DFT-r2SCAN run on rhombohedral RhMg16La2 in R3m, #160 finished: average Bader charge of La = 1.18 e, average Bader charge of Rh = -3.52 e
r2SCAN+rVV10 run on TmAgTe2 in P-3m1 finished: average Bader charge of Ag = 0.25 e, average Bader charge of Tm = 1.76 e, average Bader charge of Te = -1.00 e
DFT-r2SCAN run on chalcopyrite SnBeAs2 finished: m* of holes parallel to the (001) plane = 0.30 m_0, hole effective mass along [001] = 0.36 m_0
r2SCAN+rVV10 run on trigonal PuCaTe2 in P-3m1, #164 finished: calculated band gap = 0.0 eV
r2SCAN+rVV10 run on triclinic Sm(NH2SO3)3·2H2O in P-1, #2 finished: CBM effective mass = 0.85 m_0
r2SCAN+rVV10 run on monoclinic C4H6O3 in P21/c, #14 finished: VB1–VB2 splitting = 0.00 eV
DFT-r2SCAN run on orthorhombic InAg5Mg7 in Imm2, #44 finished: lightness in the CIE L*a*b* color space = 94, redness (a*) = -1, color parameter b* = 2, CIELAB chroma = 2
DFT-r2SCAN run on tetragonal AlPt4Mg3 in P4/mmm, #123 finished: average Bader charge of Mg = 1.62 e, average Bader charge of Pt = -1.77 e, average Bader charge of Al = 2.23 e
DFT-r2SCAN run on orthorhombic Sr2F5 in Ibam, #72 finished: saturation magnetic polarisation Js = 0.12 T, electron spin polarisation at εF = -100 %
DFT-r2SCAN run on tetragonal In2Au4K in I4/mcm, #140 (remark: metallic, and in good metals electrons carry most of the heat) finished: K/G = 3.19, longitudinal sound velocity = 3.05 km/s, shear-wave speed cs = 1.43 km/s, mean sound velocity vm = 1.61 km/s, θ_Debye = 169 K, minimum lattice contribution to the thermal conductivity = 0.41 W/(m·K)
DFT-r2SCAN run on tetragonal In2Ni8As in P4/mmm, #123 finished: abs. cross section per particle volume (small sphere in water, 400–700 nm) = 21 μm²/μm³, abs. cross section per particle volume (small sphere in water, 700–1350 nm) = 3.5 μm²/μm³
DFT-HSE06 run on trigonal LiRbSiF6 in P312, #149 finished: calculated band gap = 9.3 eV
DFT-r2SCAN run on NaBiP4O12 in P21/c finished: average Bader volume of Na = 8.9 Å3, average Bader volume of Bi = 16.6 Å3, average Bader volume of P = 2.8 Å3, average Bader volume of O = 15.9 Å3
DFT-r2SCAN run on hexagonal Nb3AgS6 in P63/mcm, #193 finished: lightness in the CIE L*a*b* color space = 64, redness (a*) = -1, color parameter b* = -9, CIELAB chroma = 9
r2SCAN+rVV10 shifted to the HSE06 gap run on orthorhombic SrNaRb2Cl5 in Cmc21, #36 finished: photon energy hν at the 1 per micron onset of direct absorption = 6.32 eV, calculated energy difference ΔE (absorption onset minus band gap) = 0.10 eV, photon energy hν at the 10 per micron onset of direct absorption = 7.29 eV, 589 nm absorption coefficient due to k-conserving transitions = 0.00 per μm, photovoltaic efficiency limit of a 0.5 μm film from direct optical transitions = 0.0 %
r2SCAN+rVV10 run on RbLaSnS4 in P21/m finished: hole effective mass along the b axis = 0.31 m_0, effective mass of holes at 2° to the a-axis = 3.9 m_0, m* of holes at 2° from the normal to (001) = 12 m_0
DFT-r2SCAN run on orthorhombic FeMn3 in Cmmm, #65 finished: abs. cross section per particle volume (small sphere in water, 400–700 nm) = 13 μm²/μm³, abs. cross section per particle volume (small sphere in water, 700–1350 nm) = 4.2 μm²/μm³
DFT-r2SCAN run on monoclinic In2Ag2La3 in C2/m, #12 finished: N(EF) = 0.62 per eV per atom
DFT-r2SCAN run on Ca4Rh7Sb6 in Im-3m finished: N(EF) = 0.38 per eV per atom
DFT-r2SCAN run on cubic Zn2PtNi in Fm-3m, #225 finished: ε2 at 3 eV excluding the intraband (Drude) term = 9.6, ε2 at 5 eV excluding the intraband (Drude) term = 7.1
r2SCAN+rVV10 run on MoSeS in P-6m2 finished: ab-plane effective electron mass = 0.43 m_0
r2SCAN+rVV10 run on triclinic C26H32N2NiO2S4 in P-1, #2 finished: C24 = 5.3 GPa, C25 = -4.1 GPa, C26 = -5.9 GPa, C34 = 3.6 GPa, C35 = -2.0 GPa, C36 = -2.6 GPa
DFT-r2SCAN run on hexagonal TiHfCAs in P-6m2, #187 finished: ΔHf = -1.0 eV/atom
r2SCAN+rVV10 run on orthorhombic diyttrium triselenide in Fddd, #70 finished: VB1–VB2 splitting = 0.00 eV